| Crystal | Case | Functional | Remark | Result |
|---|---|---|---|---|
| wet-etch step in which aqueous OH⁻ breaks the Ga-Sb bond of the GaSb cluster model GaCl2(H2O)-SbH2 | 3 more waters included explicitly, 1 mol dm⁻³ etchant, proceeds by hydrolysis | PBE0-D3(BJ)/SMD//B3LYP-D4 | this method missed its lab check; the metal has fewer neighbors than in many solids, so may react far more easily than its film; the metal may hold too few waters; ωB97M-V's barriers on metals are below measured ones | Gibbs free energy of activation ΔG‡ at 25 °C for the greatest climb from the reactants or any previously reached minimum 98.8 kJ mol⁻¹; log10 of the reaction rate per bond in 1/s from the Eyring equation at 25 °C with 1 M etchant -4.5 |
| the aqueous oxidation of the Si-Si bond of SiH3-SiH3 (a cluster model of silicon) by Cl2 | 3 further explicit waters, etchant at 1 mol/L, one-step oxidation | ωB97M-V/SMD//B3LYP-D4 | this method missed its lab check | Gibbs free energy of activation ΔG‡ at 25 °C for the greatest climb from the reactants or any previously reached minimum 98.9 kJ mol⁻¹; log10 of the reaction rate per bond in 1/s from the Eyring equation at 25 °C with 1 M etchant -4.5; log k2 (Eyring, per bond, k2 in M⁻¹ s⁻¹, 25 °C, infinite dilution) -4.5 |
| the aqueous cleavage of the Ge-Ge bond of Ge(GeH3)(OH)2-GeH3 (a cluster model of germanium) by F⁻ | 1 further explicit water, etchant at 1 mol/L, associative path | LC-ωPBE-D3(BJ)/SMD//B3LYP-D4 | this method missed its lab check; with so few waters the barrier may be far off; ωB97M-V's barriers for Ge and SiGe are far above those from measured etch rates | Gibbs free energy of activation ΔG‡ at 25 °C for the greatest climb from the reactants or any previously reached minimum 93.1 kJ mol⁻¹; log10 of the reaction rate per bond in 1/s from the Eyring equation at 25 °C with 1 M etchant -3.5 |
| cleavage of the Si-N bond in Si(NHSiH3)(NH2)2-NH2 (Si3N4 cluster model) by aqueous HF in the presence of H3PO4 | explicit solvation by 3 extra waters, 1 molar etchant in preassociated form, associative channel, distinct from the lowest channel identified | LC-ωPBE-D3(BJ)/SMD//B3LYP-D4 | this method missed its lab check; ωB97M-V's Si-N barriers are far below those from measured etch rates | Gibbs free energy of activation ΔG‡ at 25 °C for the greatest climb from the reactants or any previously reached minimum 72.3 kJ mol⁻¹ |
| the aqueous cleavage of the Si-O bond of SiF3-OSiH3 (a cluster model of SiO2) by acid hydrolysis with H3O⁺ | 4 further explicit waters, etchant at 1 mol/L, associative path | PBE0-D3(BJ)/SMD//B3LYP-D4 | this method missed its lab check; probably too high, as the hydronium must stay beside the bond | Gibbs free energy of activation ΔG‡ at 25 °C for the greatest climb from the reactants or any previously reached minimum 53.9 kJ mol⁻¹; log10 of the reaction rate per bond in 1/s from the Eyring equation at 25 °C with 1 M etchant 3.4 |
| wet-etch step in which aqueous OH⁻ breaks the Hf-O bond of the HfO2 cluster model Hf(OH)3-OHf(OH)3 | 6 more waters included explicitly, 1 mol dm⁻³ etchant, proceeds by hydrolysis | ωB97M-V/SMD//B3LYP-D4 | this method missed its lab check; the metal has fewer neighbors than in many solids, so may react far more easily than its film; the metal may hold too few waters; ωB97M-V's barriers on metals are below measured ones; forms with a further bridge, which can be much lower, were left out | Gibbs free energy of activation ΔG‡ at 25 °C for the greatest climb from the reactants or any previously reached minimum 50.9 kJ mol⁻¹; log10 of the reaction rate per bond in 1/s from the Eyring equation at 25 °C with 1 M etchant 3.9 |
| aqueous acid hydrolysis of the Si-H bond of SiH2(SiH3)-H, a cluster model of silicon, with H3O⁺ | 1 M etchant, +3 explicit H2O, direct reaction, no adduct formed | PBE0-D3(BJ)/SMD//B3LYP-D4 | this method missed its lab check; probably too high, as the hydronium must stay beside the bond | Gibbs free energy of activation ΔG‡ at 25 °C for the greatest climb from the reactants or any previously reached minimum 127.0 kJ mol⁻¹; log10 of the reaction rate per bond in 1/s from the Eyring equation at 25 °C with 1 M etchant -9.5 |
| aqueous acid hydrolysis of the Si-H bond of Si(SiH3)(OH)2-H, a cluster model of silicon, with H3O⁺ | 1 M etchant, +3 explicit H2O, direct reaction, no adduct formed | LC-ωPBE-D3(BJ)/SMD//B3LYP-D4 | this method missed its lab check; probably too high, as the hydronium must stay beside the bond | Gibbs free energy of activation ΔG‡ at 25 °C for the greatest climb from the reactants or any previously reached minimum 115.4 kJ mol⁻¹; log10 of the reaction rate per bond in 1/s from the Eyring equation at 25 °C with 1 M etchant -7.4 |
| Ge-Ge bond scission of the Ge model cluster GeH(GeH3)(OH)-GeH3 by F⁻ in the presence of NH4⁺ in water | 3 extra explicit H2O, [preassociated etchant] = 1 M, direct route, no adduct | r²SCAN-D4/SMD//B3LYP-D4 | this method missed its lab check; ωB97M-V's barriers for Ge and SiGe are far above those from measured etch rates | Gibbs free energy of activation ΔG‡ at 25 °C for the greatest climb from the reactants or any previously reached minimum 117.1 kJ mol⁻¹; log10 of the Eyring rate constant per bond (s⁻¹) at 25 °C and 1 M preassociated etchant -7.7 |
| oxidation of In(OH)2(H2O)-AsH2 (cluster representation of InAs) at its In–As bond by the aqueous H2O2/H3O⁺ system | microsolvated with 3 more H2O, 1 mol/L etchant, pre-formed etchant complex, alternative route, oxidation in several steps | r²SCAN-D4/SMD//B3LYP-D4 | this method missed its lab check; the vibrations don't confirm a saddle; the metal has fewer neighbors than in many solids, so may react far more easily than its film; the metal may hold too few waters; ωB97M-V's barriers on metals are below measured ones | Gibbs free energy of activation ΔG‡ at 25 °C for the greatest climb from the reactants or any previously reached minimum 58.7 kJ mol⁻¹ |
| TaO(OH)2–OTaO(OH)2 + H3O⁺(aq) (Ta–O acid hydrolysis, Ta2O5 cluster model) | 4 more waters included explicitly, 1 mol dm⁻³ etchant, proceeds by hydrolysis | ωB97M-V/SMD//B3LYP-D4 | this method missed its lab check; the metal has fewer neighbors than in many solids, so may react far more easily than its film; the metal may hold too few waters; ωB97M-V's barriers on metals are below measured ones; forms with a further bridge, which can be much lower, were left out | Gibbs free energy of activation ΔG‡ at 25 °C for the greatest climb from the reactants or any previously reached minimum 64.5 kJ mol⁻¹; log10 of the reaction rate per bond in 1/s from the Eyring equation at 25 °C with 1 M etchant 1.5 |
| aqueous Sc(OH)2(H2O)-OSc(OH)2(H2O) + HF + H3O⁺ reaction (Sc–O cleavage, Sc2O3 cluster model) | microsolvated by 3 additional H2O, c(preassociated etchant) = 1 mol/L, entering ligand first adds to the metal center | ωB97M-V/SMD//B3LYP-D4 | this method missed its lab check; the metal has fewer neighbors than in many solids, so may react far more easily than its film; the metal may hold too few waters; ωB97M-V's barriers on metals are below measured ones; forms with a further bridge, which can be much lower, were left out | Gibbs free energy of activation ΔG‡ at 25 °C for the greatest climb from the reactants or any previously reached minimum 47.4 kJ mol⁻¹; log10 of the Eyring rate constant per bond (s⁻¹) at 25 °C and 1 M preassociated etchant 4.5 |
| the aqueous cleavage of the Ge-O bond of Ge(OH)3-OGe(OH)3 (a cluster model of GeO2) by oxalic acid | 3 further explicit waters, etchant at 1 mol/L, associative path | PBE0-D3(BJ)/SMD//B3LYP-D4 | this method missed its lab check | Gibbs free energy of activation ΔG‡ at 25 °C for the greatest climb from the reactants or any previously reached minimum 49.3 kJ mol⁻¹; log10 of the reaction rate per bond in 1/s from the Eyring equation at 25 °C with 1 M etchant 4.2 |
| aqueous cleavage of the Si-O bond of Si(C(CH3)3)(OH)2-OSiH3 (a cluster model of a low-k film or a silane's monolayer) by water (helped by H3PO4) | 3 extra explicit H2O, [etchant] = 1 M, associative pathway | ωB97M-V/SMD//B3LYP-D4 | this method missed its lab check | Gibbs free energy of activation ΔG‡ at 25 °C for the greatest climb from the reactants or any previously reached minimum 115.0 kJ mol⁻¹; log10 of the reaction rate per bond in 1/s from the Eyring equation at 25 °C with 1 M etchant -7.4; log k2 (Eyring, per bond, k2 in M⁻¹ s⁻¹, 25 °C, infinite dilution) -7.4 |
| the aqueous cleavage of the Hf-N bond of Hf(OH)3-NH2 (a cluster model of the oxidised surface of a nitride of Hf) by HF with H3O⁺ | 3 further explicit waters, etchant at 1 mol/L, its parts already together, a path on which the metal first binds the new group | PBE0-D3(BJ)/SMD//B3LYP-D4 | this method missed its lab check; the metal has fewer neighbors than in many solids, so may react far more easily than its film; the metal may hold too few waters; ωB97M-V's barriers on metals are below measured ones | Gibbs free energy of activation ΔG‡ at 25 °C for the greatest climb from the reactants or any previously reached minimum 45.3 kJ mol⁻¹; log10 of the Eyring rate constant per bond (s⁻¹) at 25 °C and 1 M preassociated etchant 4.9 |
| Si–O bond cleavage in Si(OSiH3)(OH)F-OSiH3 (SiO2 cluster model) by two HF molecules in aqueous solution | with 3 extra water molecules treated explicitly, 1 mol L⁻¹ preassembled etchant, via an associative pathway | r²SCAN-D4/SMD//B3LYP-D4 | this method missed its lab check | Gibbs free energy of activation ΔG‡ at 25 °C for the greatest climb from the reactants or any previously reached minimum 43.8 kJ mol⁻¹; log10 of the Eyring rate constant per bond (s⁻¹) at 25 °C and 1 M preassociated etchant 5.1 |